First-principles data

| Compound | Case | Theory | Remark | Result |
|---|---|---|---|---|
| RuO₂ on Ru(101̄5) | - | optB88-vdW//rev-vdW-DF2 | the same calculation in rev-vdW-DF2 missed its lab check | E_ads (negative if bound) -6.43 eV; formation energy w.r.t. Ru(s) + H₂O(g) + H₂(g) -0.66 eV |
| skutterudite RhP₃ | after r2SCAN structural relaxation | DFT (PBEsol) | its Fermi surface is small, so slight doping could change this greatly | ballistic conductance per unit area across the (001) plane 0.0436 ×10¹⁵ S/m²; ballistic conductance per unit area across the (110) plane 0.0430 ×10¹⁵ S/m²; ballistic conductance per unit area across the (111) plane 0.0435 ×10¹⁵ S/m² |
| gas-phase reaction SbH2(NMe2) → SbH3 + MeN=CH2 | - | ωB97M(2)//PBE0-D3(BJ) | not checked against measurements | ΔH‡ (298 K), one step 292.5 kJ/mol |
| clean Al(110) surface after uptake of 1.1 I atoms/nm² | reaction HI(g) → I(surface) + 1/2 H2(g), cell area 0.90 nm² | r²SCAN+rVV10 | this method missed its lab check | mean reaction energy between zero coverage and this coverage -1.69 eV |
| a-InGaZnO₄ model prepared by cooling at 3 K/ps | Zn atom (bonded to 4 O; 2.74 Å from the defect) at an O vacancy holding two H (charge 0; as two H on metals; the missing O was bonded to 3 Ga; nearest metals Ga at 1.6 Å, Ga at 2.1 Å, Ga at 2.8 Å, Ga at 2.9 Å and Zn at 3.3 Å) | LAK on r²SCAN geometries | such values missed their lab check; a learned potential made the glass; includes a lasting rearrangement of the glass | C_Q (e²qQ/h) of ⁶⁷Zn 12.5 MHz |
| the reaction cyclo[C(CH2)CHCHCHCH]* → cyclo[C(CH)CHCHCHCH]* + H* on Rh(111) | - | harmonic transition-state theory on optB88-vdW//rev-vdW-DF2 | the same calculation in rev-vdW-DF2 missed its lab check on barriers | log10 k_fwd (s⁻¹) at 200 °C 2.9; log10 k_fwd (s⁻¹) at 300 °C 4.7; log10 k_fwd (s⁻¹) at 400 °C 5.9; log10 of the backward rate constant in site⁻¹ s⁻¹ at 300 °C and unit coverages 8.8; log10 of the fraction of gas-phase collisions with the surface that lead to reaction at 300 °C 0.0 |
| a-SiO₂ slab with 4.1 surface OH per nm² | reaction O-H* + MoO2Cl2 → O-MoO2Cl* + HCl at a full inhibitor layer of bis(dimethylamino)dimethylsilane (bound by SiMe2(NMe2)2 + H* → SiC4H12N* + C2H7N; 2.1 per nm²), less one molecule per cell,, supercell area of 1.45 nm² | rev-vdW-DF2//r²SCAN+rVV10 | not checked against measurements; a higher saddle may lie on the way; an unconfirmed saddle; one patch of a glass that a learned potential made; the reference layer relaxed to a lower form; the slab has a lower form | saddle-point energy relative to the isolated reactants 0.28 eV; barrier height measured from the adsorbed state 0.84 eV |
| [TaOF₄(OH)]2- in aqueous media | octahedral coordination, spin singlet | B3LYP-D4/C-PCM with no outer waters | - | O–H bond length for the most positively charged H 0.969 Å; ZPVE 59.2 kJ/mol; coordination number of Ta 6 |